DFT results

1. Cu₅AuSn₂ (Amm2): DFT (LDA) density of states within about 0.2 eV of the Fermi energy 0.257 states/eV per atom
2. TiGeO₄ (Pmmm), -1% uniaxial strain along [100]: DFT-PBE electron effective mass 0.50 m_e